DFT results

- bcc Zr: DFT (r2SCAN) ε″ (interband, 3 eV) 14, ε″ (interband, 5 eV) 11
- GaMoSbO6 [P42nm]: hybrid DFT (HSE06) calculated band gap E_g 1.87 eV
- Ta2Au [P42/mnm]: DFT (r2SCAN) average volume per atom 17.5 A^3/atom
- Rb2Sb2Te3S [P1]: r2SCAN+rVV10 Rb 4p PDOS per atom integrated over occupied states 6.0, VBM-referenced center of mass of the occupied Rb 4p partial DOS -10.85 eV, Sb 5s PDOS per atom integrated over occupied states 1.8, VBM-referenced center of mass of the occupied Sb 5s partial DOS -8.52 eV, Sb 5p PDOS per atom integrated over occupied states 2.7, Te 5s PDOS per atom integrated over occupied states 1.8
- Na2NdAcTe4 [P2/m]: r2SCAN+rVV10 electron effective mass along the b axis 0.45 mₑ, electron mass 3° off the c-axis 0.46 mₑ, electron effective mass at 3° from the normal to the bc plane 0.62 mₑ
- CH5BN2S [Pnma]: r2SCAN + SOC valence-band spin splitting Δ_v 0.00 meV, coefficient α of the SOC-induced valence-band spin splitting 0.00 eV Å, conduction band spin-splitting energy 0.00 meV, spin-splitting coefficient α_CB 0.00 eV Å
- KCd2MnBr8 [P-1]: r2SCAN+U+rVV10 shifted to the HSE06 gap refractive index n (λ → ∞) 2.38, high-frequency dielectric constant 5.64, refractive index at 589 nm 1.32, long-wavelength birefringence 0.760, birefringence at 589 nm 0.922, photon energy at which the direct absorption coefficient reaches 1 μm⁻¹ 0.97 eV
- zavaritskite (BiOF) [P4/nmm]: r2SCAN shifted to the HSE06 gap refractive index n (λ → ∞) 2.12, high-frequency dielectric constant 4.50, refractive index at 589 nm 2.18, long-wavelength birefringence 0.085, birefringence at 589 nm 0.096, Abbe number V_d 27 [observed: refractive index 2.213 (zavaritskite, at 589 nm)]